Simulation summary

Q: What does RPBE give for in-plane Ga diffusion at the Cu(111)/TiN(111) coincidence interface (N-terminated TiN) (periodic interface cell with 4:3 surface cells, 30° between the lattices, TiN strain -2.4% × -2.4%) (remark: the same calculation in r2SCAN missed its lab check; an idealized interface)?
A: The energy of substitutional Ga relative to the lowest-energy Ga configuration there is 0.00 eV and the energy difference between the substitutional Ga–vacancy pair on Cu sites and the most stable state of Ga there is 0.05 eV.